Simulation summary

According to ωB97M-V//ωB97X-D3(BJ), the gas-phase ion-pair formation e⁻ + Ni(MeCp)(allyl) → Ni(allyl)⁺ + MeCp⁻ + e⁻ (remark: not checked against measurements) has a thermochemical threshold energy at 0 K of 8.82 eV. At the B2GP-PLYP-D3(BJ)//ωB97X-D3(BJ) level, the gas-phase dissociative electron attachment e⁻ + Mn(MeCp)(CO)3 → Mn(CO)3 + MeCp⁻ (remark: not checked against measurements; the double hybrid and the other functionals disagree; spin-contaminated) shows a thermochemical threshold energy at 0 K of 4.78 eV. At the ωB97M-V//ωB97X-D3(BJ) level, the gas-phase dissociative electron attachment e⁻ + CO(OH)2 → C(OH)2⁻ (as loosely held pieces) + O (parent molecule: carbonic acid) (remark: not checked against measurements) shows a thermochemical threshold energy at 0 K of 5.26 eV. According to B2GP-PLYP-D3(BJ)//ωB97X-D3(BJ), the gas-phase dissociative ionization e⁻ + 1-C4H8 → allyl + CH3⁺ + 2 e⁻ (parent molecule: 1-butene, allyl: allyl radical) (remark: this method's mean absolute error is over its lab check's limit) has a thermochemical threshold energy at 0 K of 12.86 eV. At the r2SCAN-D4//ωB97X-D3(BJ) level, the gas-phase dissociative ionization e⁻ + Ni(O2CH)2 → Ni(O2CH) + O2CH⁺ (rearranged) + 2 e⁻ (remark: not checked against measurements; a ground state's spin is unsure) shows a thermochemical threshold energy at 0 K of 12.02 eV. At the PBE0-D3(BJ)//ωB97X-D3(BJ) level, electron-impact ion-pair formation from gas-phase CHFI giving CHI⁺ and F⁻ (remark: not checked against measurements) shows a thermochemical threshold energy at 0 K of 10.28 eV. According to ωB97M-V//ωB97X-D3(BJ), the gas-phase dissociative ionization e⁻ + SnCl2(PMe3) → SnCl(PMe3)⁺ + Cl + 2 e⁻ (remark: not checked against measurements) has a thermochemical threshold energy at 0 K of 9.96 eV. At the PBE0-D3(BJ)//ωB97X-D3(BJ) level, the gas-phase dissociative electron attachment e⁻ + SnCl3(NMe2) → SnCl3⁻ + NMe2 (remark: not checked against measurements) shows a thermochemical threshold energy at 0 K of -1.66 eV. At the ωB97M-V//ωB97X-D3(BJ) level, the gas-phase dissociative electron attachment e⁻ + AlMe2(OtBu) → AlMe2 + OtBu⁻ (remark: not checked against measurements) shows a thermochemical threshold energy at 0 K of 3.38 eV. According to ωB97M-V//ωB97X-D3(BJ), the gas-phase ion-pair formation e⁻ + EtNH2 → NHEt⁺ (rearranged) + H⁻ + e⁻ (parent molecule: ethylamine) (remark: not checked against measurements) has a thermochemical threshold energy at 0 K of 8.71 eV. According to PBE0-D3(BJ)//ωB97X-D3(BJ), the gas-phase dissociative ionization e⁻ + YCl3(NHMe2) → YCl3⁺ + HNMe2 + 2 e⁻ (remark: not checked against measurements) has a thermochemical threshold energy at 0 K of 12.07 eV. According to CCSD(T)//ωB97X-D3(BJ), the gas-phase dissociative ionization e⁻ + HfCl2Br2 → HfClBr2 + Cl⁺ + 2 e⁻ (remark: not checked against measurements) has a thermochemical threshold energy at 0 K of 18.09 eV. At the PBE0-D3(BJ)//ωB97X-D3(BJ) level, the gas-phase ion-pair formation e⁻ + SiMe3(OAc) → SiMe3⁺ + OAc⁻ + e⁻ (remark: not checked against measurements) shows a thermochemical threshold energy at 0 K of 8.18 eV. At the B2GP-PLYP-D3(BJ)//ωB97X-D3(BJ) level, the gas-phase dissociative electron attachment e⁻ + Hf(tBu)Cl3 → Hf(tBu)Cl2⁻ + Cl (remark: not checked against measurements) shows a thermochemical threshold energy at 0 K of 4.52 eV. According to r2SCAN-D4//ωB97X-D3(BJ), the gas-phase dissociative electron attachment e⁻ + MgCl(OiPr) → MgCl⁻ + OiPr (remark: not checked against measurements) has a thermochemical threshold energy at 0 K of 2.46 eV. At the PBE0-D3(BJ)//ωB97X-D3(BJ) level, the gas-phase electron-impact dissociative ionization e + SnH<sub>2</sub>Br<sub>2</sub> → SnH<sub>2</sub>Br⁺ + Br + 2e (remark: not checked against measurements) shows a thermochemical threshold energy at 0 K of 11.03 eV.